First-principles data

Cd2Al4Ca3 (P-62m) by r²SCAN -> D_calc 3.574 g/cc, mean nearest-neighbour (NN) spacing 2.923 Å, cell parameter a 7.664 Å, c 4.138 Å, average Cd-site bond length (9 nearest neighbors) 3.078 Å
MnCaSi2O6 (R-3), -3% uniaxial strain along [11-20] by LDA -> largest local spin magnetic moment μ_spin 4.550 Bohr magnetons
antiperovskite Mg3NBi by PET-OMat-S+D3(BJ) (machine-learned potential) -> volume 16.7 A^3/atom
MoTa2 (Fmmm) by RPA@r2SCAN -> heat of formation -0.06 eV/atom